Simulation summary

crystal & symmetry & case & theory & result \\
\hline
tetragonal FeNiB$_{2}$ & I$\bar{4}$m2 & -3.6% biaxial strain parallel to (001) & PET-OMat-S (machine-learned potential) & E$_{strain}$ 27.93 meV per atom; ⟨σ$_{∥}$⟩ (tension positive) -16.43 GPa \\
LuYAl2O6 & R32 & +2% biaxial strain in the (0001) plane & PET-MAD-S 1.6+D3(BJ) (machine-learned potential) & E$_{strain}$ 12.31 meV per atom; ⟨σ$_{∥}$⟩ (tension positive) 9.748 GPa \\
orthorhombic In$_{4}$AlP$_{2}$Sb$_{3}$ & Imm2 & +1% biaxial strain parallel to (001), zero out-of-plane strain & DFT (LDA) & E$_{strain}$ 2.200 meV per atom; ⟨σ$_{∥}$⟩ (tension positive) 1.183 GPa \\
alpha-quartz SiO$_{2}$ & P3$_{2}$21 & -3% biaxial strain parallel to (0001) & DFT-PBEsol & E$_{strain}$ 7.090 meV per atom; ⟨σ$_{∥}$⟩ (tension positive) -2.651 GPa \\
tetragonal Sn$_{3}$C$_{2}$Ge & I$\bar{4}$m2 & +2% [110] uniaxial strain & PBE+D3(BJ) & E$_{strain}$ 2.307 meV per atom; σ (uniaxial, tension positive) 2.027 GPa \\
rhombohedral YSc$_{2}$In$_{2}$N$_{5}$ & R3m & +2% biaxial strain parallel to (0001) & DFT-PBEsol & E$_{strain}$ 12.20 meV per atom; ⟨σ$_{∥}$⟩ (tension positive) 7.802 GPa \\
monoclinic IrNi$_{2}$Cu$_{2}$Al$_{5}$ & Cm & +2% biaxial strain parallel to (001), zero out-of-plane strain & PET-OMat-S (machine-learned potential) & E$_{strain}$ 10.52 meV per atom; ⟨σ$_{∥}$⟩ (tension positive) 5.793 GPa \\
orthorhombic Al$_{2}$Se$_{2}$ClBr & Pmm2 & +1.2% biaxial strain parallel to (001) & PBEsol+D3(BJ) & E$_{strain}$ 2.378 meV per atom; ⟨σ$_{∥}$⟩ (tension positive) 1.662 GPa \\